V₂H [P4₂/mnm, No. 136] was studied in r²SCAN, where its modulus of rigidity (G) equals 63 GPa and its modulus of elasticity equals 172 GPa.
Within r²SCAN, Sc5Hf3N8 [R-3m] is found to have a modulus of rigidity (G) of 184 GPa and a modulus of elasticity of 439 GPa.